Computed values

According to transition-state theory on ωB97M-V//r2SCAN+rVV10, the reaction O-H* + Ir(acac)3 → O-Ir(acac)2* + Hacac (Ir(acac)3 = tris(acetylacetonato)iridium) at a full inhibitor layer of (dimethylamino)trimethylsilane (bound by SiMe3(NMe2) + H* → SiC3H9* + C2H7N; 0.7 per nm²) on methylated amorphous SiO₂ with 2.8 Si-CH₃/nm² and 1.4 OH/nm² (model of SiOCH) (1.45 nm² cell, gas at 10 Pa) (remark: not checked against measurements; crowded by its periodic images; one patch of a glass that a learned potential made; the slab may have a lower form; with estimated vibrations) has a log10 of the net rate per site in s⁻¹, ignoring competing reactions (250 °C) of -19.5 and a log10 of the net rate per site in s⁻¹, ignoring competing reactions (350 °C) of -16.2. At the transition-state theory on r2SCAN+rVV10 level, the reaction [C2H3O2]* + MoCp2H2 → H* + [C2H3O2]MoH(C5H5)2 (MoCp2H2 = bis(cyclopentadienyl)dihydridomolybdenum) at a full inhibitor layer of acetic acid (bound by AcOH + NH2* → C2H3O2* + NH3; 4.3 per nm²), less one molecule per cell, on amorphous Si₃N₄ with 4.3 NH₂ and 4.3 NH per 100 Å² of surface (1.16 nm² cell, gas at 10 Pa) (remark: not checked against measurements; a higher saddle may lie on the way; an unconfirmed saddle; its edge-sharing tetrahedra may be unusually reactive; one patch of a glass that a learned potential made; the slab has a lower form; with estimated vibrations) shows a log10 of the net rate per site in s⁻¹, ignoring competing reactions (150 °C) of -29.1, a log10 of the net rate per site in s⁻¹, ignoring competing reactions (250 °C) of -23.9 and a log10 of the net rate per site in s⁻¹, ignoring competing reactions (350 °C) of -20.3. According to transition-state theory on rev-vdW-DF2//r2SCAN+rVV10, the reaction O-H* + HfCp(OMe)3 → O-Hf(C5H5)(OMe)2* + MeOH (HfCp(OMe)3 = (cyclopentadienyl)trimethoxohafnium) at a full inhibitor layer of (dimethylamino)trimethylsilane (bound by SiMe3(NMe2) + H* → SiC3H9* + C2H7N; 2.5 per nm²) on a-HfO₂ slab with 6.7 surface OH per nm² (1.19 nm² cell, gas at 10 Pa) (remark: not checked against measurements; one patch of a glass that a learned potential made; with estimated vibrations) has a log10 of the net rate per site in s⁻¹, ignoring competing reactions (150 °C) of -13.7, a log10 of the net rate per site in s⁻¹, ignoring competing reactions (250 °C) of -12.5 and a log10 of the net rate per site in s⁻¹, ignoring competing reactions (350 °C) of -11.7. At the transition-state theory on optB88-vdW//r2SCAN+rVV10 level, the reaction HfCl4 → HfCl3* + Cl* at a full inhibitor layer of FC6H4NH2 (bound by FC6H4NH2 → C6H5NF* + ½ H2; 2.7 per nm²) on clean (110) surface of tungsten (1.48 nm² cell, gas at 10 Pa) (remark: not checked against measurements; from a constrained structure, not a true saddle; may include the layer's own decomposition; other bonds change too; the inhibitors move aside, over an unknown barrier; with estimated vibrations) shows a log10 of the net rate per site in s⁻¹, ignoring competing reactions (150 °C) of 4.2 and a log10 of the net rate per site in s⁻¹, ignoring competing reactions (250 °C) of 4.1. According to transition-state theory on optB88-vdW//r2SCAN+rVV10, the reaction Cu(hfac)2 → Cu(hfac)* + hfac* (Cu(hfac)2 = bis(hexafluoroacetylacetonato)copper) at a full inhibitor layer of butanethiol (bound by BuSH → C4H9S* + ½ H2; 6.1 per nm²) on bare Cu(111) (1.48 nm² cell, gas at 10 Pa) (remark: not checked against measurements; a surface atom is drawn up, over an unknown barrier; from a constrained structure, not a true saddle; the product can fall back, so it assumes a further step that takes 1 s; with estimated vibrations) has a log10 of the net rate per site in s⁻¹, ignoring competing reactions (150 °C) of -19.1, a log10 of the net rate per site in s⁻¹, ignoring competing reactions (250 °C) of -16.6 and a log10 of the net rate per site in s⁻¹, ignoring competing reactions (350 °C) of -16.2. According to transition-state theory on r2SCAN+rVV10, the reaction MoOF3* + H2 → MoHF3(OH)* on TiN(111), with a full layer of O in the places of the next N, and H on one O in three, carrying the product of O-H* + MoOF4 → O-MoOF3* + HF (0.93 nm² cell, gas at 10 Pa) (remark: not checked against measurements; the product can fall back, so it assumes a further step that takes 1 s; with estimated vibrations) has a log10 of the net rate per site in s⁻¹, ignoring competing reactions (150 °C) of -17.8, a log10 of the net rate per site in s⁻¹, ignoring competing reactions (250 °C) of -16.6, a log10 of the net rate per site in s⁻¹, ignoring competing reactions (350 °C) of -15.8 and a log10 of the net rate per site in s⁻¹, ignoring competing reactions (450 °C) of -15.2. According to transition-state theory on r2SCAN+rVV10, the reaction Rh(acac)3 → C15H20O6Rh* + H* (by C-H scission; Rh(acac)3 = tris(acetylacetonato)rhodium) at a full inhibitor layer of (dimethylamino)trimethylsilane (bound by SiMe3(NMe2) → SiC5H14N* + ½ H2; 1.9 per nm²), less one molecule per cell, on clean (0001) surface of ruthenium (1.57 nm² cell, gas at 10 Pa) (remark: not checked against measurements; a higher saddle may lie on the way; an unconfirmed saddle; assumes that the H is carried off; with estimated vibrations) has a log10 of the net rate per site in s⁻¹, ignoring competing reactions (150 °C) of 4.1, a log10 of the net rate per site in s⁻¹, ignoring competing reactions (250 °C) of 4.1 and a log10 of the net rate per site in s⁻¹, ignoring competing reactions (350 °C) of 4.0. At the transition-state theory on rev-vdW-DF2//r2SCAN+rVV10 level, the reaction [C6H6N]* + Si(OH)(OtBu)3 → OH* + [C6H6N]Si(OtBu)3* (Si(OH)(OtBu)3 = tris(tert-butoxy)(hydroxy)silane) at a full inhibitor layer of aniline (bound by aniline → C6H6N* + ½ H2; 2.6 per nm²) on clean (110) surface of molybdenum (1.54 nm² cell, gas at 10 Pa) (remark: not checked against measurements; the product can fall back, so it assumes a further step that takes 1 s; with estimated vibrations) shows a log10 of the net rate per site in s⁻¹, ignoring competing reactions (150 °C) of -23.2, a log10 of the net rate per site in s⁻¹, ignoring competing reactions (250 °C) of -19.5 and a log10 of the net rate per site in s⁻¹, ignoring competing reactions (350 °C) of -18.1. According to transition-state theory on rev-vdW-DF2//r2SCAN+rVV10, the reaction Ru(tmm)(CO)3 → Ru(tmm)(CO)2* + CO (Ru(tmm)(CO)3 = tricarbonyl(trimethylenemethane)ruthenium) at a full inhibitor layer of bis(dimethylamino)dimethylsilane (bound by SiMe2(NMe2)2 + H* → SiC4H12N* + C2H7N; 2.0 per nm²) on amorphous MoO₃ surface bearing 4.1 OH groups per square nanometer, a model of the native oxide on Mo metal (1.46 nm² cell, gas at 10 Pa) (remark: not checked against measurements; a structure isn't fully relaxed; from a constrained structure, not a true saddle; one patch of a glass that a learned potential made; with estimated vibrations) has a log10 of the net rate per site in s⁻¹, ignoring competing reactions (150 °C) of -19.0, a log10 of the net rate per site in s⁻¹, ignoring competing reactions (250 °C) of -15.3 and a log10 of the net rate per site in s⁻¹, ignoring competing reactions (350 °C) of -12.8. At the transition-state theory on rev-vdW-DF2//r2SCAN+rVV10 level, the reaction O-H* + Hf(MeCp)2Me(OMe) → O-Hf(MeCp)2(OMe)* + CH4 (Hf(MeCp)2Me(OMe) = methoxo(methyl)bis(methylcyclopentadienyl)hafnium) on amorphous Si2N2O with 1.7 NH2, 3.4 OH and 3.4 NH per nm² (1.18 nm² cell, gas at 10 Pa) (remark: this method missed its lab check on sticking probabilities; its edge-sharing tetrahedra may be unusually reactive; one patch of a glass that a learned potential made; the slab has a lower form; with estimated vibrations) shows a log10 of the net rate per site in s⁻¹, ignoring competing reactions (150 °C) of -3.7, a log10 of the net rate per site in s⁻¹, ignoring competing reactions (250 °C) of -3.8, a log10 of the net rate per site in s⁻¹, ignoring competing reactions (350 °C) of -3.9 and a log10 of the net rate per site in s⁻¹, ignoring competing reactions (450 °C) of -4.0. According to transition-state theory on r2SCAN+rVV10, the reaction Ru(tmm)(CO)3 → Ru(tmm)(CO)2* + CO (Ru(tmm)(CO)3 = tricarbonyl(trimethylenemethane)ruthenium) at a full inhibitor layer of aniline (bound by aniline + OH* → C6H6N* + H2O; 4.3 per nm²) on a-InGaZnO₄ slab with 6.9 surface OH per nm² (1.16 nm² cell, gas at 10 Pa) (remark: not checked against measurements; from a constrained structure, not a true saddle; one patch of a glass that a learned potential made; the final products' energy is unknown; the slab has a lower form; with estimated vibrations) has a log10 of the net rate per site in s⁻¹, ignoring competing reactions (150 °C) of -50.4, a log10 of the net rate per site in s⁻¹, ignoring competing reactions (250 °C) of -40.9 and a log10 of the net rate per site in s⁻¹, ignoring competing reactions (350 °C) of -34.4. At the transition-state theory on r2SCAN+rVV10 level, the reaction O-H* + MoO2(acac)2 → O-MoO2(acac)* + Hacac (MoO2(acac)2 = bis(acetylacetonato)dioxomolybdenum) at a full inhibitor layer of bis(dimethylamino)dimethylsilane (bound by SiMe2(NMe2)2 + H* → SiC4H12N* + C2H7N; 1.8 per nm²) on a-Al₂O₃ slab with 7.2 surface OH per nm² (1.11 nm² cell, gas at 10 Pa) (remark: not checked against measurements; a higher saddle may lie on the way; an unconfirmed saddle; crowded by its periodic images; one patch of a glass that a learned potential made; the slab has a lower form; with estimated vibrations) shows a log10 of the net rate per site in s⁻¹, ignoring competing reactions (150 °C) of -5.9, a log10 of the net rate per site in s⁻¹, ignoring competing reactions (250 °C) of -5.6 and a log10 of the net rate per site in s⁻¹, ignoring competing reactions (350 °C) of -5.5.